First-principles data

When a (100)-oriented surface of Zr$_2$TiO$_6$ (space group No. 14) is calculated with r2SCAN meta-GGA, the surface energy is 1.17 J/m².

We ran r2SCAN meta-GGA on the (100) surface of CaPd5P2 (space group Immm) and found that its surface energy is 1.14 J/m².

When a (100)-oriented surface of Sc$_3$CdO (space group No. 221) is calculated with r2SCAN+rVV10, the surface energy is 1.58 J/m².

When a (312)-oriented surface of Cr$_2$B (space group No. 140) (no spin) is calculated with r2SCAN meta-GGA, the surface energy is 3.79 J/m².

We ran r2SCAN meta-GGA on the (100) surface of Zr6Ni16Al7 (space group Fm-3m) (no spin) and found that its surface energy is 2.33 J/m².

When a (103)-oriented surface of Ba$_2$AgGa$_7$ (space group No. 115) is calculated with r2SCAN meta-GGA, the surface energy is 0.79 J/m².

We ran r2SCAN meta-GGA on the (101) surface of Ca2Rh3Ge5 (space group Ibam) and found that its surface energy is 0.97 J/m².

We ran r2SCAN meta-GGA on a (100)-oriented surface of Ga$_{16}$MoTe$_7$Se$_{32}$ (space group No. 87) and found that its surface energy is 0.26 J/m².

When a (10-12)-oriented surface of Hf$_3$GeN$_2$ (space group No. 194) is calculated with r2SCAN meta-GGA, the surface energy is 1.78 J/m².

When a (001)-oriented surface of CsFeAs (space group No. 129) is calculated with r2SCAN+rVV10, the surface energy is 0.14 J/m².

We ran r2SCAN meta-GGA on a (001)-oriented surface of La$_2$SbO (space group No. 129) and found that its surface energy is 0.55 J/m².

We ran r2SCAN meta-GGA on a (012)-oriented surface of Zr$_{15}$VO$_{32}$ (space group No. 1) (remark: may be polar) and found that its surface energy is 1.22 J/m².

We ran r2SCAN meta-GGA on a (110)-oriented surface of BaZn$_2$O$_3$ (space group No. 71) and found that its surface energy is 0.89 J/m².

When a (001)-oriented surface of CuAs$_2$O$_6$ (space group No. 12) is calculated with r2SCAN meta-GGA, the surface energy is 0.73 J/m².

We ran r2SCAN+rVV10 on a (110)-oriented surface of tetragonal perovskite SrHfO$_3$ and found that its surface energy is 1.48 J/m².

When a (111)-oriented surface of TmSb$_{15}$Br$_{48}$ (space group No. 8) is calculated with r2SCAN+rVV10, the surface energy is 0.17 J/m².

We ran r2SCAN meta-GGA on a (112)-oriented surface of ZrGe$_4$O$_{10}$ (space group No. 2) (remark: perhaps lowered by a distortion) and found that its surface energy is 0.98 J/m².

When the (010) surface of Fe7Ni5 (space group Cmmm) is calculated with r2SCAN meta-GGA, the surface energy is 2.52 J/m².

We ran r2SCAN meta-GGA on the (331) surface of Ni6AlGe (space group Fm-3m) and found that its surface energy is 2.25 J/m².

We ran r2SCAN+rVV10 on a (100)-oriented surface of Sc$_2$NiSi (space group No. 11) (no spin) and found that its surface energy is 1.30 J/m².

When a (101)-oriented surface of Lu$_{12}$TaSb$_3$O$_{28}$ (space group No. 12) is calculated with r2SCAN meta-GGA, the surface energy is 1.06 J/m².

When a (110)-oriented surface of AuSbS (space group No. 62) is calculated with r2SCAN meta-GGA (remark: perhaps lowered by a distortion), the surface energy is 0.11 J/m².

We ran r2SCAN meta-GGA on a (201)-oriented surface of K$_2$TiO$_3$ (space group No. 63) and found that its surface energy is 0.54 J/m².

We ran r2SCAN meta-GGA on a (100)-oriented surface of BaNb$_2$O$_6$ (space group No. 51) (another cut) and found that its surface energy is 0.83 J/m².